A Zn atom (bonded to 4 O; 2.34 Å from the defect) at interstitial H (charge -1; as H on metal; nearest metals In at 1.8 Å, Ga at 2.2 Å, Zn at 2.3 Å, In at 3.1 Å and In at 3.3 Å) in amorphous oxide with a metal composition of In:Ga:Zn = 3:1:2 was studied in r2SCAN (remark: not checked against measurements; a learned potential made the glass; usually not the lowest form at this charge; without the cell's charged background, about 0.2 eV higher per unit of positive charge; with the core hole its sign may differ), where its initial-state Zn 1s binding-energy shift (relative to its element's mean in the defect-free film) equals -0.05 eV and its initial-state Zn 1s binding-energy shift (relative to the same atom without the defect) equals -0.13 eV.